Computed values

vdW-DF-cx gives the (100) surface of Nb2Se (C2/m) (13.9 Å film) a vacuum work function of 3.79 eV.
PBEsol gives the (11-20) surface of Ti4SnC2P (P-6m2) (4.7 Å film) a vacuum work function of 3.88 eV.
PBEsol gives the (0001) surface of CoCu6 (R-3m) (14.4 Å film) a vacuum work function of 4.99 eV.
r2SCAN+D3(BJ)-ATM predicts that the (100) surface of Ag3Sn (I4/mmm) (8.4 Å film) has a vacuum work function of 4.35 eV.
LDA gives a (110)-oriented Zr4CN3 surface (P4/mmm, no. 123) (11.5 Å thick layer) a vacuum work function of 2.98 eV.
LDA predicts that a (100)-oriented AlPt7Ge2 surface (I4/mmm, no. 139) (7.9 Å thick layer) has a vacuum work function of 5.23 eV.
HSE06 predicts that a (110)-oriented Ga2ScLa surface (Fm-3m, no. 225) (5.0 Å thick layer) has a vacuum work function of 2.94 eV.
TASK predicts that a (100)-oriented Zn2AuBaSi surface (I4mm, no. 107) (6.6 Å thick layer) has a vacuum work function of 3.05 eV.